Computed values

formula, symmetry, case, theory, remark, result, measured
MoTa2Ti, #131, -, r2SCAN, -, density of states within about 0.4 eV of the Fermi energy 1.274 states/eV per atom; energy relative to the Fm-3m ordering -6.770 meV/atom, -
Al4Co5Fe, #123, under 5 GPa, MN15-L, -, density of states within about 0.2 eV of the Fermi energy 0.295 states/eV per atom; spin polarization near EF 8.55 %; largest local magnetic moment (spin contribution) 3.066 Bohr magnetons, -
SeSnSr3, #221, -, LDA, -, V/N 36.4 Å3/atom, -
PbPd8Sn3, #6, -1% axial strain in the [100] direction, r2SCAN, -, V/N 17.2 Å3/atom, -
mercury telluride, #194, under 0.5 GPa, optB86b-vdW, -, density of states within about 0.2 eV of the Fermi energy 0.563 states/eV per atom, -
CoCsO4Rb2, #119, -, HSE06, doubtful: two programs disagree under PBEsol, largest local magnetic moment (spin contribution) 2.112 Bohr magnetons, -
Ca3In2O6, #139, -, PBEsol, -, "lowest q = 0 optical phonon frequency ν_opt (minus sign if imaginary) -157.3 cm^-1; relative permittivity εr (electronic contribution, averaged over directions) 4.330; absorption edge at α = 10 μm⁻¹ 3.746 eV; optical reflectivity at a wavelength of 589 nm 16.63 %; refractive index at 589 nm 2.352; imaginary refractive index (589 nm) 0.223", -
SrPb2Te3, P-3m1, -, HSE12, -, elastic stiffness constant C13 30.25 GPa; elastic stiffness constant C33 61.12 GPa; elastic stiffness constant C44 36.13 GPa; isotropic Poisson ratio (VRH) 0.250; polycrystalline longitudinal sound velocity 3.238 km s⁻¹; transverse sound velocity vt of the polycrystalline aggregate 1.870 km s⁻¹, -
Co4NiPt, #187, -, MS-B86bl, -, calculated band gap 0.00 eV, -
Co2GaGe, Fm-3m, on the lattice of Co2AlGe, PET-OMat-S (machine-learned potential), -, VRH shear modulus G 51.47 GPa; isotropic Young's modulus in the Voigt–Reuss–Hill (VRH) scheme 140.8 GPa; elastic stiffness constant C11 227.9 GPa; elastic stiffness constant C12 151.9 GPa; elastic stiffness constant C44 63.07 GPa; isotropic Poisson ratio (VRH) 0.368, -
sigma-AlTa2, -, under biaxial strain of +3.6% in the (110) plane, r2SCAN, -, length of lattice vector a 9.966 Å; lattice parameter c 5.383 Å; crystal density 12.10 g cm⁻³; mean distance to the closest neighbouring atom 2.698 Å; minimum distance from Ta to its nearest neighbors 2.658 Å; first-shell Ta bond distance (max.) 3.448 Å, "unstrained AlTa2 (Nb2Al type, P42/mnm): a = 9.828, c = 5.232 Å; unstrained AlTa2 (P42/mnm): density = 12.774 g/cm³ (X-ray)"
FeMn2Pd2Pt, #99, +1.5% axial strain in the [110] direction, r2SCAN, not the ground state, "density of states within about 0.2 eV of the Fermi energy 0.520 states/eV per atom; spin polarization near EF -56.22 %; largest local magnetic moment (spin contribution) 4.132 Bohr magnetons; strain energy per atom 1.411 meV/atom; σ (uniaxial, tension positive) 1.945 GPa", -